optB88-vdW//r²SCAN+rVV10 run on a-TiO2 (4.1 OH/nm²), tetrakis(dimethylamido)hafnium adsorbed on a full inhibitor layer of 3-hexyne (bound by hexyne + H* → C6H11*; 2.7 per nm²), less one molecule per cell,, surface cell area 1.46 nm² (remark: not checked against measurements; it binds more strongly between the inhibitors; one patch of a glass that a learned potential made) finished: non-dissociative adsorption energy (negative if bound) = -1.13 eV
HSE06 run on monoclinic HfO2 in #14, oxygen vacancy defect, charge -1, spin 1/2, on the O site with 4 Hf at a mean 2.20 Å, about C1 symmetry, nucleus: O with 4 Hf at 2.12 to 2.24 Å, 3.91 Å from the atom with the most spin finished: ¹⁷O A-tensor eigenvalue of smallest magnitude = -0.20 MHz, ¹⁷O A-tensor eigenvalue of intermediate magnitude = -0.51 MHz, principal component of A(¹⁷O) with the largest absolute value = -12.4 MHz, core-polarization contribution to the ¹⁷O isotropic hyperfine coupling constant = 2.50 MHz
PBEsol + Landauer transport run on substitutional Al on the Ir site at the 52.2° Σ75 (3 -4 0)/(2 -11 10) asymmetric grain boundary in CsCl-type IrAl, antisite coverage 2.98 atoms/nm², most stable arrangement identified (remark: the same calculation in r2SCAN missed its lab check on pure metals' clean boundaries; includes any change in the boundary's own structure; a lower structure may exist; may not be converged) finished: RA_doped − RA_clean = -0.31 fΩ m²
transition-state theory on HSE06-D3(BJ)//r²SCAN+rVV10 run on amorphous SiO2 with 4.1 OH per nm², reaction BuSH → SBu* + H* (by S-H scission, opening one of the surface's Si-O bonds; BuSH = butanethiol), 1.45 nm² cell, gas at 10 Pa (remark: r2SCAN+rVV10 missed its lab check on sticking probabilities; a lower path may exist; one patch of a glass that a learned potential made; the slab has a lower form; with estimated vibrations) finished: log10 of the first-order rate constant for reaction of the adsorbed species, in s⁻¹, at 250 °C = -3.2
transition-state theory on PBEsol with r²SCAN+rVV10's prefactor run on isolated Mo adatom on W(110) whose top layer contains Cu at a fraction of 1/4 (remark: not checked against measurements; the added element's arrangement is assumed) finished: hopping rate per path in the easiest direction at 25 °C = 1.3e-05 s⁻¹, hopping rate per path in the easiest direction at 100 °C = 0.037 s⁻¹, hopping rate per path in the easiest direction at 250 °C = 330 s⁻¹, hopping rate per path in the easiest direction at 400 °C = 51000 s⁻¹
a collision-limit estimate on ωB97M-V//PBE0-D3(BJ) run on gas-phase reaction BiMe2(iBu) → BiMe2 + iBu (remark: not checked against measurements) finished: log10 of an upper bound on the high-pressure rate constant in s⁻¹ at 200 °C = -2.7, log10 of an upper bound on the high-pressure rate constant in s⁻¹ at 300 °C = 1.2, log10 of an upper bound on the high-pressure rate constant in s⁻¹ at 400 °C = 4.0
HSE06 on r²SCAN+rVV10 geometries run on layered hexagonal phase of Al0.83Sc0.17N with an yttrium cation fraction of 16.7%, constrained to stay flat, zero stress, one Al32Sc8Y8N48 special quasirandom structure (SQS) (remark: this method missed its lab check) finished: calculated band gap E_g (counting any defect levels) = 2.66 eV
HSE06 run on V_O in amorphous In-Ga-O (In:Ga = 1:5 at. ratio) (remark: a learned potential made the glass; probably too shallow; leaves out levels buried in the valence band) finished: σ_sites of the occupied KS defect level, charge 0 = 0.41 eV
r²SCAN on r²SCAN+rVV10 geometries run on Mo(110)-(2×1)-O (θ = 1/2, 3-fold hollow sites), intact adsorbed Hf(NMe2)4, surface coverage 0.89 nm⁻² (remark: partly dissociated, with a bond stretched by over 18%; at best metastable, as a reacted form is lower) finished: electron work function (EWF) with adsorbate = 3.70 eV
r²SCAN+rVV10 run on Ir/Cu(100) (single adatom, 3% biaxial compression) finished: energy change on swapping places with a surface atom = -1.221 eV
HSE06 on r²SCAN geometries run on amorphous mixed oxide of indium, gallium and zinc in the atomic proportions 1:1:4, Zn atom (bonded to 4 O at 1.90 to 2.08 Å), pristine structure from quench run 3 (remark: such values missed their lab check; a learned potential made the glass) finished: ⁶⁷Zn quadrupole coupling C_Q (eQV_zz/h) = 21.3 MHz
rev-vdW-DF2//r²SCAN+rVV10 run on SiCl4 adsorbed on α-Al2O3(0001) fluorinated to 5.1 terminal (μ1) F and 5.1 bridging F per nm², adsorbed without dissociation, 0.73/nm² (remark: not checked against measurements) finished: binding energy to the surface (negative if bound) = -0.24 eV